* SrRhTeO6 [P312]: DFT-HSE06 atomic volume 14.0 Å³ per atom